When a silver substitutional on lead (AgPb) (next to 2 S and 4 Se) in Pb2SSe (space group P4mm, No. 99) (1-in-16 replacement) is calculated with PBEsol, the substitution energy E_sub is 1.46 eV.
When WTiMo2S8 (space group P-6m2) is calculated with r2SCAN+D3(BJ), the N(E) within ~0.4 eV of E_F is 0.140 states/eV per atom.
When MoCoSi (space group F-43m, No. 216) is calculated with PBEsol, the largest single-site spin moment (m_max) is 0.296 Bohr magnetons.
When HfNb5N6 (space group P-6m2) is calculated with MACE-MPA-0 (machine-learned potential), the formation enthalpy is -1.22 eV/atom.
When tetragonal europium(II) titanate is calculated with PBEsol, the N(E) within ~0.4 eV of E_F is 0.860 states/eV per atom, the spin polarization near E_F is 70.55 % and the largest single-site spin moment (m_max) is 6.453 Bohr magnetons.
We ran r2SCAN+rVV10 on a neutral hafnium monovacancy (VHf) in Pb2HfTiO6 (space group P4mm, No. 99) (40-atom supercell, referenced to the pure elements) (remark: doubtful: it includes the strain energy of another functional's geometry) and found that its formation energy E_f is 14.60 eV.
When a neutral S vacancy (site 1 of 2) in Mo2S2SeTe (space group P3m1) (24-atom cell) is calculated with rev-vdW-DF2, the average displacement of first-nearest-neighbor atoms away from the defect site is -0.015 Å and the largest atomic shift in the host crystal is 0.072 Å.
When the (010) facet of BiSb3Se2Te4 (space group Cm, No. 8) (8.4 Å thin film) is calculated with revPBE, the ionization energy is 4.75 eV.
We ran PET-OMAD-S (machine-learned potential) on the (10-11) facet of Ir4Cd (space group R-3m, No. 166) (4.7 Å thin film) and found that its specific surface energy is 2.28 J/m^2.
We ran PBE+D3(BJ) on a lead substitutional on indium (PbIn) in InGa3Se2S2 (space group P3m1, No. 156) (1-in-4 replacement) and found that its a-axis length is 3.768 Å, its c-axis length is 15.97 Å, its average distance from the dopant site to its 4 nearest neighbors is 2.704 Å and its change in average atomic volume is 1.337 %.
We ran PBE on Ga4Al2P3Sb2As (space group Cm, No. 8) and found that its ρ is 4.273 g/cm^3, its mean distance to the closest neighbouring atom is 2.449 Å, its a-axis length is 15.18 Å, its lattice parameter b is 4.077 Å, its c-axis length is 9.717 Å and its conventional unit cell angle β is 105.8 deg.
When a manganese substitutional on zinc (MnZn) in MgZnO2 (space group Pmn2_1, No. 31) (1-in-8 replacement) is calculated with PBE, the total spin magnetic moment of the cell is 5.001 Bohr magnetons and the largest single-site spin moment (m_max) is 4.342 Bohr magnetons.
We ran r2SCAN+rVV10 on the (001) facet of NaLaO2 (sodium lanthanum oxide) (space group I4_1/amd, No. 141) (14.2 Å thin film) and found that its ionization energy is 3.35 eV.
When neutral hydrogen in an interstitial position (H_i) in Cu2InAlO4 (space group C2/m, No. 12) (biaxial ε_∥ = -0.5%, (001) plane in the ordered lattice's basis, cell size 32 atoms) is calculated with PBE, the total spin magnetic moment of the cell is 1 Bohr magnetons and the largest single-site spin moment (m_max) is 0.217 Bohr magnetons.
When Te4TiGeO12 (space group P-1) is calculated with SevenNet-0 (machine-learned potential), the speed of sound (shear waves, polycrystal) is 1.785 km s⁻¹ and the Debye temperature Θ_D from the average sound velocity is 231.2 K.
We ran PBEsol on a silicon substitutional on nitrogen (SiN) in w-boron nitride (1-in-18 replacement) and found that its a-axis length is 2.584 Å, its c-axis length is 4.300 Å, its average distance from the dopant site to its 4 nearest neighbors is 1.841 Å and its change in average atomic volume is 5.626 %.